First-principles data

Q: What does optB88-vdW+U give for a Te substitutional on vanadium (Te_V) in zircon VScO4 (1 in 8)?
A: The total spin moment m_s of the cell is 0.997 Bohr magnetons and the largest local magnetic moment (spin contribution) is 0.143 Bohr magnetons.

Q: What does PBEsol give for the neutral Nb self-interstitial (Nb_i) in monoclinic NbFeO4 (space group P2/c) (24-atom cell) (remark: doubtful: a label or description may not fit the structure that was computed)?
A: The total spin moment m_s of the cell is 15 Bohr magnetons.

Q: What does MN15 give for Pd substituting for Sb (site 2 of 2) in GeSb2Te4 (space group R3m) (1 in 8) (remark: doubtful: the moment doesn't fit the electron count, so bands are partly filled on this k-mesh)?
A: The total spin moment m_s of the cell is 1.5 Bohr magnetons and the largest local magnetic moment (spin contribution) is 0.545 Bohr magnetons.

Q: What does r2SCAN give for a Hf substitutional on Mg (Hf_Mg) in beta-NaFeO2-type MgSiN2 (1 in 8)?
A: The total spin moment m_s of the cell is 2 Bohr magnetons and the largest local magnetic moment (spin contribution) is 0.616 Bohr magnetons.